Computed values

Compound & System & Functional & Remark & E_seg at the most favorable segregation site, relative to a substitutional site in bulk Mo (negative if bound) [eV] \\
\hline
Ta at a Σ = 11 (332)[1-10] symmetric tilt GB in body-centred cubic Mo & Γ = 1/0.93 atoms/nm² & DFT (r2SCAN) & this method missed its lab check & -0.11 \\